Simulation summary

Task: estimate the LDA result for Mn2Si3Ge (Amm2).
Answer: volume 12 Å³/atom

Q: What does HSE give for a (1 0 0)-oriented surface of Ti3W4 (Fmm2, orthorhombic) (slab thickness = 7.9 Å)?
A: The work function is 3.8 eV.

Task: estimate the PET-MAD-S 1.6 (machine-learned potential) result for a (1 0 0)-oriented surface of Cd2Hg2ZnSe5 (I-4m2, tetragonal) (slab thickness = 6.4 Å).
Answer: surface energy 0.3 J/m2

Q: What does r²SCAN give for a Lu_Mo center in scheelite-type calcium molybdate (12.5% Lu-doped)?
A: The net spin moment of the cell is 3 μB and the largest spin moment on one atom is 0.603 μB.

Q: What does HSE06+D3(BJ) give for a V_Hf^{0} center (site 2 of 4) in Hf4ZrSe5Te5 (P3m1, trigonal) (45-atom host supercell)?
A: The density of states within about 0.4 eV of the Fermi level is 0.107 states/eV per atom.

Task: estimate the r²SCAN result for a (1 0 1)-oriented surface of Y4AgZn (P4/mmm, tetragonal) (slab thickness = 10.2 Å).
Answer: computed band gap 0.0 eV

Q: What does PBEsol+D3(BJ) give for Sr2Cu3O5 (Cmmm, orthorhombic)?
A: The density of states within about 0.4 eV of the Fermi level is 0.272 states/eV per atom.

Q: What does r2SCAN+SOC give for an As_Sb center in Zn3SbI3 (Pm, monoclinic) (1 out of 4) (remark: doubtful: it includes the strain energy of another functional's geometry)?
A: The substitution energy is -0.5 eV.

Q: What does HISS give for ordered Rb0.8K0.2F (I4/m, tetragonal)?
A: The computed band gap is 8.6 eV.

Q: What does SOGGA give for SrIrSi (P213) (remark: doubtful: it includes the strain energy of another functional's geometry)?
A: The formation energy is -0.6 eV/atom.

Q: What does GGA-PBEsol give for a (0 1 0)-oriented surface of WRhPt (Imm2, orthorhombic) (slab thickness = 9.7 Å)?
A: The density of states within about 0.2 eV of the Fermi level is 1.079 states/eV per atom.

Q: What does r²SCAN give for CaScPt2Ga2 (P-3m1)?
A: The density of states within about 0.4 eV of the Fermi level is 0.544 states/eV per atom.